Computed values

Task: estimate the DFT-PBEsol result for VSiGe in P3_112, no. 151.
Answer: V/N 13.3 Å³/atom